DFT results

PET-MAD-S 1.6 (machine-learned potential) predicts that IrRh3 (I4/mmm) has a heat of formation of -0.01 eV/atom.
DFT-r2SCAN predicts that a neutral Bi vacancy in K4CdBi2 (R-3m) (28-atom cell) has a mean radial shift ⟨Δr⟩ of the defect's first neighbours (negative if inward) of -1.827 Å and a largest displacement magnitude among host-lattice atoms of 1.827 Å.
DFT (LDA) gives the (11-20) surface of FeV2 (P-3m1) (8.1-Å-thick slab) a D(E) averaged from about 0.2 eV below to about 0.2 eV above E_F of 1.138 states/eV per atom.
DFT (LDA) predicts that PtAlO4 (Pmmm) has a D(E) averaged from about 0.4 eV below to about 0.4 eV above E_F of 0.511 states/eV per atom.
DFT-HSE06 predicts that GaNi2La2 (C2/c) has a D(E) averaged from about 0.4 eV below to about 0.4 eV above E_F of 0.521 states/eV per atom.
rev-vdW-DF2 gives As_{Se} (next to 2 Ti and 1 Zr) in a sheet of Ti2ZrHfSe8 (site fraction 1/32) a calculated E_gap (HOMO-LUMO) of 0.000 eV.
r²SCAN+D3(BJ) predicts that a neutral Ag vacancy in Nb4AgSnC2 (P-6m2) (32-atom cell) has a D(E) averaged from about 0.4 eV below to about 0.4 eV above E_F of 0.532 states/eV per atom.
r²SCAN+SOC gives Ni4CaGe6 (I-42m) a D(E) averaged from about 0.4 eV below to about 0.4 eV above E_F of 0.418 states/eV per atom.
DFT-PBEsol gives Ti_{Hf} (q = 0) in In2Cu2Ni2TiHf (P-4m2) (32-site supercell, all Δμ = 0 relative to the elemental phases) an E_form of 0.25 eV.
DFT-PBEsol predicts that Al_{V} in t-lanthanum vanadate (site fraction 1/8) has a M_tot per cell of 2 Bohr magnetons and a max. atomic spin moment m_s of 0.318 Bohr magnetons.
v2-sregTM gives RuZr2Ge2 (P4/mbm) a D(E) averaged from about 0.4 eV below to about 0.4 eV above E_F of 0.434 states/eV per atom.
DFT-r2SCAN gives Au5Ta (P-62m) a mean atomic volume of 17.3 A^3/atom.
r²SCAN+SOC predicts that Ga3AgPt4Ca2 (P-4m2) has a D(E) averaged from about 0.4 eV below to about 0.4 eV above E_F of 0.351 states/eV per atom.
vdW-DF predicts that Al3PdIrNiZr3 (P-6) (remark: doubtful: it includes the strain energy of another functional's geometry) has a heat of formation of -0.79 eV/atom.
DFT-HSE06 gives KCs3Te2Cl8I4 (P-4m2) a median optical transition energy of 5.523 eV.
MACE-MPA-0 (machine-learned potential) gives the (110) surface of Mo4Ta5 (I4/mmm) (20.4-Å-thick slab) an E_surf of 2.70 J/m2.